First-principles data

C11b MoSi2(110) / Si-terminated fluorite NiSi2(111) junction, bottom layer first, 3 lower to 4 upper surface cells, strain at most 1.5%, close-packed rows parallel by DFT (r2SCAN) (remark: an idealized interface; a lower structure may exist) -> net Bader charge per area of the lower MoSi2 1.6 e/nm², net Bader charge per area of the upper NiSi2 -1.6 e/nm²
C11b MoSi2(110)/TaN(111)/C11b MoSi2(110) junction with 11 atomic layers of Ta-terminated rock-salt TaN, stack listed bottom to top, 3:7:3 surface unit cells, maximum strain 3.3%, twist between close-packed rows of successive crystals 19° then 19° by DFT (r2SCAN) (remark: an idealized interface; a lower structure may exist) -> net Bader charge per area of the lower MoSi2 -3.6 e/nm², net Bader charge per area of the TaN 7.3 e/nm², net Bader charge per area of the upper MoSi2 -3.7 e/nm²